Within DFT (PBEsol), ZrCr2MoN4 [P-3m1] (P3m1 ordering, 25% unlike pairs) (remark: doubtful: the run may have ended in a false, metastable or unconverged electronic or spin state) is found to have a crystal density of 7.718 g/cm³ and an average nearest-neighbor distance of 2.071 Å. BiSbSe3 [C2/m] was studied in r2SCAN meta-GGA (remark: doubtful: the gap is so narrow that the bands may be crossed or inverted), where its calculated E_g^dir equals 0.076 eV. SnGe [I-4m2] (uniaxial strain ∥ [110]: +3.6%) was studied in DFT (PBEsol) (remark: doubtful), where its total energy per atom referenced to zero strain equals 9.307 meV atom⁻¹. Ge7C [P3m1] was studied in WC (remark: doubtful: it includes the strain energy of another functional's geometry), where its formation energy from the elements equals 0.4 eV atom⁻¹.